- ScHf4Rh5 (P4/mmm), (101) surface, 9.5 Å film: HSE calculated band gap 0.0 eV
- Al3Cu4 (R3m), (11-20) slab, film 5.4 angstroms in thickness: r²SCAN calculated band gap 0.0 eV [lab value: bulk Al3Cu4 (monoclinic): band gap = 0 eV (metallic, no gap)]
- Zn3Au4Ni (P4/mmm), (110) slab, film 8.8 angstroms in thickness: SOGGA calculated band gap 0.0 eV
- In2AlGaSe4 (P1): DFT-LDA calculated band gap 0.3 eV